Calculated properties

| crystal | system | theory | remark | charge state stable throughout the band gap of amorphous InGa3Zn2O8 [e] |
|---|---|---|---|---|
| O vacancy in the vicinity of the a-InGa3Zn2O8/a-Al2O3 interface | z = 5.2 Å into a-Al2O3 (z = 0 at interface 1), bonding neighbors: 4 Al | DFT-r2SCAN | one site in one model; shallow levels aren't counted; a lower structure may be missing | 2 |
| an O vacancy with added 2 F near the interface of amorphous HfO2 on amorphous InGa3Zn2O8 | 5.8 Å into the amorphous HfO2 from interface 1 | DFT-r2SCAN | one site in one model; shallow levels aren't counted | 0.00 |